Calculated properties

r²SCAN gives Ca5RhPd4 (space group P4/mmm) an interband ε2 (0.5 eV) of 49, an interband ε2 (0.75 eV) of 48, an interband ε2 (1 eV) of 43, an interband ε2 (1.25 eV) of 28, an interband ε2 (1.5 eV) of 16 and an interband ε2 (2 eV) of 9.1. r2SCAN+U predicts that CuMn2O6 (space group P-31m) has an interband ε2 (0.5 eV) of 13, an interband ε2 (0.75 eV) of 11, an interband ε2 (1 eV) of 6.8, an interband ε2 (1.25 eV) of 8.5, an interband ε2 (1.5 eV) of 7.5 and an interband ε2 (2 eV) of 5.8. r²SCAN predicts that La3Pt2Cu2Si4 (space group Immm, orthorhombic) has an interband ε2 (3 eV) of 9.5 and an interband ε2 (5 eV) of 8.2. r²SCAN predicts that ScTiCu4Zn2 (space group P4/mmm) has an interband ε2 (3 eV) of 11 and an interband ε2 (5 eV) of 14. r²SCAN gives Ca2ZnIn (space group Fm-3m) an interband ε2 (0.5 eV) of 51, an interband ε2 (0.75 eV) of 17, an interband ε2 (1 eV) of 10, an interband ε2 (1.25 eV) of 8.7, an interband ε2 (1.5 eV) of 12 and an interband ε2 (2 eV) of 12. r²SCAN predicts that NdPtAl (space group Pnma, orthorhombic) has an interband ε2 (0.5 eV) of 60, an interband ε2 (0.75 eV) of 58, an interband ε2 (1 eV) of 46, an interband ε2 (1.25 eV) of 37, an interband ε2 (1.5 eV) of 25 and an interband ε2 (2 eV) of 16. r²SCAN predicts that MgNb3Ir4 (space group P4/mmm, tetragonal) has an interband ε2 (0.5 eV) of 59, an interband ε2 (0.75 eV) of 32, an interband ε2 (1 eV) of 14, an interband ε2 (1.25 eV) of 9.8, an interband ε2 (1.5 eV) of 14 and an interband ε2 (2 eV) of 27. r²SCAN predicts that Sr2PdCu3Ga4 (space group P-4m2) has an interband ε2 (3 eV) of 4.7 and an interband ε2 (5 eV) of 6.2. r²SCAN predicts that divanadium carbide (space group Pnma, orthorhombic) has an interband ε2 (0.5 eV) of 70, an interband ε2 (0.75 eV) of 57, an interband ε2 (1 eV) of 45, an interband ε2 (1.25 eV) of 36, an interband ε2 (1.5 eV) of 32 and an interband ε2 (2 eV) of 27. r2SCAN+rVV10 gives La2GeP (space group Cmcm, orthorhombic) an interband ε2 (3 eV) of 12 and an interband ε2 (5 eV) of 7.2. r²SCAN predicts that Hf2Pd3Au (space group P4mm, tetragonal) has an interband ε2 (3 eV) of 15 and an interband ε2 (5 eV) of 16. r²SCAN gives YRh2Ir3 (space group P6/mmm, hexagonal) an interband ε2 (0.5 eV) of 116, an interband ε2 (0.75 eV) of 85, an interband ε2 (1 eV) of 66, an interband ε2 (1.25 eV) of 44, an interband ε2 (1.5 eV) of 33 and an interband ε2 (2 eV) of 22. r²SCAN predicts that Ag4Te2Se (space group C2/m, monoclinic) has an interband ε2 (3 eV) of 8.3 and an interband ε2 (5 eV) of 8.2. r²SCAN gives Cr3AsN (space group I4/mcm) an interband ε2 (3 eV) of 15 and an interband ε2 (5 eV) of 9.5. r²SCAN predicts that Y2Ta3Si4 (space group P21/c, monoclinic) has an interband ε2 (0.5 eV) of 46, an interband ε2 (0.75 eV) of 30, an interband ε2 (1 eV) of 30, an interband ε2 (1.25 eV) of 28, an interband ε2 (1.5 eV) of 23 and an interband ε2 (2 eV) of 18. r²SCAN predicts that Pd2CuGa8 (space group C2/m, monoclinic) has an interband ε2 (3 eV) of 14 and an interband ε2 (5 eV) of 6.0.